crystal	space group	case	theory	remark	result
ZrB2	P6/mmm, no. 191	C bound to the B vacancy, C next to 3 B	r²SCAN	-	minimum C-B distance 1.79 Å; C–vacancy distance (vacancy on the nearest ideal B site) 0.00 Å
α-quartz SiO2(10-10) with 7.6 vicinal silanols per nm²	-	band of the O-H stretch of weakly hydrogen-bonded OH bonded to Si (3 modes per cell) at the reacting site before the step O-H* + HfCl4 → O-HfCl3* + HCl, 1.3 nm² cell	GGA-PBEsol	not checked against measurements	infrared intensity per cell for polarization perpendicular to the surface 19 km/mol
(001)-oriented polar orthorhombic HfO2 (space group Pca2_1) between short-circuited (110)-oriented molybdenum electrodes	-	8 cation planes thick, bcc Mo strained to fit the film, abrupt single-domain model, polarization counted from cubic fluorite, with 1 O added for each outermost cation at its top interface	LDA on r2SCAN+rVV10 geometries	not checked against measurements; an energy is sensitive to the k-mesh	energy of the up-polarized state relative to the down-polarized state -0.35 J/m²
third transition state in the aqueous cleavage of the Ge-O bond of Ge(OH)3-OSiH3 (a cluster model of SiGe's oxide) by water	-	4 further explicit waters, in pure water, associative path; at this point: H transfer	B3LYP-D4/C-PCM	-	r(Ge–O_leaving) 2.019 Å; absolute value of the imaginary frequency 523 cm⁻¹
antiferrodistortive TiSrO3	-	Al_Ti–V_O pair, charge +2, spin 1/2, on the O site with 4 Sr and 2 Ti at a mean 2.49 Å, about C1 symmetry, nucleus: Al with 5 O at 1.78 to 1.85 Å, part of the defect, 1.84 Å from the atom with the most spin	HSE	some of the distortion may be the host's own	²⁷Al quadrupolar coupling constant 5.46 MHz; η_EFG 0.38; Voronoi spin population of the atom -0.014 electrons; Ns↑ − Ns↓ in the atom's PAW sphere -0.004 electrons; p-projected spin magnetization within the atom's PAW sphere -0.006 electrons; d-projected spin magnetization within the atom's PAW sphere -0.003 electrons
bare Co(0001)	-	surface Co atom (bonded to 9 Co, and to N of the adsorbate; 0.2 Å above the adsorbate-free surface's top heavy atom; one of 2 alike) beside the adsorbed product of the step SiH3(NiPr2) → SiH3* + NiPr2*, coverage 1.19 per nm²	r2SCAN+rVV10	the product may have lower forms	length of the shortest cobalt–cobalt bond 2.41 Å; Co-Co bond length (max) 2.55 Å; bond length between surface Co and adsorbate N 2.03 Å
pristine ruthenium (0001) substrate	-	N atom (bonded to C and Ta, and to Ru of the surface) of intact adsorbed Ta(NtBu)(NEt2)3, coverage 0.63 per nm²	r2SCAN ΔSCF on r2SCAN+rVV10 geometries	its lab check passed, but had no case like this	N 1s binding energy (referenced to the Fermi level, calibrated to one measured line) 396.68 eV
beta-Ga2O3	-	Br_O defect, threefold (two octahedral Ga neighbors) O site, charge +1	HSE06 (partly with r2SCAN force constants) + T-matrix	not checked against measurements; the defect's scattering is probably a little low; a charged defect's resonance can depend on the cell's size	lowest phonon scattering resonance frequency (sharp or broad) from phase-shift analysis 2.6 THz